Simulation summary

At the DFT (PBEsol) level, YLu₃Sb₂Te₂ [Cm] shows a density of states within about 0.2 eV of the Fermi level of 0.399 states/eV per atom. According to PET-OMat-S (machine-learned potential), TaNb₂Ge₆ [C222] (remark: without LO-TO splitting) has a highest zone-center phonon of 253 cm-1. At the MACE-MPA-0+D3(BJ) (machine-learned potential) level, InGa₄As₂Sb₃ [Imm2] (-1% isotropic strain within the (001) plane) shows an energy relative to the unstrained cell of 1.046 meV/atom and a mean in-plane stress, positive in tension of -0.616 GPa. At the DFT (PBEsol) level, Ce₃Ni₂O₆ [I4/mmm] shows a lattice constant a of 3.857 Å, a lattice constant c of 18.26 Å, a density of 7.746 g/cm³ and a mean distance to the nearest neighbour of 2.121 Å. According to revTPSS, SrGeP2O8 [C2/m] has a calculated smallest direct gap of 4.963 eV. At the vdW-DF2 level, MgIn₃ [Fmmm] shows a density of states within about 0.4 eV of the Fermi level of 0.534 states/eV per atom. At the TPSS level, Hf₂N₂Se [Immm] (remark: doubtful: it includes the strain energy of another functional's geometry) shows a formation energy of -1.7 eV/atom. At the DFT (r2SCAN) level, MnZn₂CoSe₄ [P4̄2m] (uniaxial strain ∥ [001]: -0.75%) shows a magnetic moment of 1.0 μB/atom. At the DFT (r2SCAN) level, Ti4TaIr3 [I4/mmm] shows a calculated band gap of 0.0 eV. At the r2SCAN+D3(BJ) level, NaLaTe₂ [R3̄m] shows a static dielectric constant of 14. At the DFT (r2SCAN) level, Pb5SnS2Te4 [Pm] (-1.2% biaxial strain in the (100) plane) shows an energy relative to the unstrained cell of 1.999 meV/atom and a mean in-plane stress, positive in tension of -0.378 GPa. At the DFT (PBEsol) level, BaCaIr₂N₂ [P4̄m2] (remark: without LO-TO splitting) shows a highest zone-center phonon of 852 cm-1. At the r2SCAN+SOC level, CuAl [Cmme] (remark: doubtful) shows a density of states within about 0.2 eV of the Fermi level of 0.234 states/eV per atom. According to DFT (r2SCAN), Mg₃ZnO₄ [P6̄m2] (+1.5% isotropic strain within the (0001) plane) has a lattice constant a of 3.529 Å, a lattice constant c of 8.352 Å, a density of 3.730 g/cm³, a mean distance to the nearest neighbour of 2.037 Å, a shortest distance from Mg to its first shell of neighbours of 2.037 Å and a longest distance from Mg to its first shell of neighbours of 2.090 Å. According to DFT (r2SCAN), Cs₂LiAlCl₆ [Fm3̄m] (under 1.5 GPa) (remark: without LO-TO splitting) has a highest zone-center phonon of 341 cm-1. According to DFT (PBEsol), Cd₇S₆Se [R3m] has an elastic constant C13 of 42.76 GPa, an elastic constant C33 of 94.51 GPa, an elastic constant C44 of 14.82 GPa, a Poisson's ratio (Hill average) of 0.368, a longitudinal speed of sound in a polycrystal of 4.077 km/s and a transverse speed of sound in a polycrystal of 1.861 km/s.